Simulation summary

Task: estimate the r2SCAN+rVV10 result for a freestanding Hf₀.₅Zr₀.₅O₂ membrane with (211) faces and 5 cation layers, derived from the antipolar orthorhombic Pbca polymorph (indexed on a 10.0 × 5.2 × 5.1 Å cell, Hf and Zr in alternate planes, with 8 H2O taken up on each face per 90 Å² cell) (remark: not checked against measurements; some molecules are loosely bound and turn easily; sensitive to the arrangement of H).
Answer: interplanar spacing of cation planes 1 and 2, indexed from the surface with the higher vacuum energy level 2.938 Å, interplanar spacing of cation planes 2 and 3, indexed from the surface with the higher vacuum energy level 2.948 Å, interplanar spacing of cation planes 3 and 4, indexed from the surface with the higher vacuum energy level 2.948 Å and interplanar spacing of cation planes 4 and 5, indexed from the surface with the higher vacuum energy level 2.943 Å

Q: What does r2SCAN+rVV10 give for an isolated slab with 6 metal-atom layers built from bulk ferroelectric Pca21 HfO₂ in the (010) orientation (polar axis c, 1×2 cell, bare) (remark: not checked against measurements)?
A: The separation of cation layers 1 and 2 (layer 1 outermost, mean of the two faces) is 2.250 Å, the separation of cation layers 2 and 3 (layer 1 outermost, mean of the two faces) is 2.693 Å and the separation of cation layers 3 and 4 (layer 1 outermost, mean of the two faces) is 2.314 Å.

Task: estimate the r2SCAN+rVV10 result for a slab model of the tetragonal ZrO₂ (001) surface (P42/nmc, free-standing, 6 cation layers) (indexed on a 3.6 × 3.6 × 5.2 Å cell, with 2 × (O added as a peroxide) on each face per 26 Å² cell) (remark: not checked against measurements).
Answer: separation of cation layers 1 and 2 (layer 1 outermost, mean of the two faces) 2.558 Å, separation of cation layers 2 and 3 (layer 1 outermost, mean of the two faces) 2.604 Å and separation of cation layers 3 and 4 (layer 1 outermost, mean of the two faces) 2.602 Å